{"formula": "hexagonal Hf3PdSb2Zr3", "sg": "P-62m, no. 189", "xc": "mBEEF", "electronic density of states near the Fermi level (within about 0.2 eV) [states/eV per atom]": 0.632}
{"formula": "tetragonal FeGa2Ir3", "sg": "P4/mmm, no. 123", "case": "+2% equibiaxial strain in (110)", "xc": "SevenNet-0 (machine-learned potential)", "atomic volume [Å^3/atom]": 14.3}
{"formula": "In5AuSb6", "sg": "C222", "xc": "DFT (r2SCAN)", "atomic volume [Å^3/atom]": 34.2}
{"formula": "orthorhombic CoNi4Pt3", "sg": "Imm2, no. 44", "xc": "PBEsol+DMFT", "calculated band gap Eg [eV]": 0.00}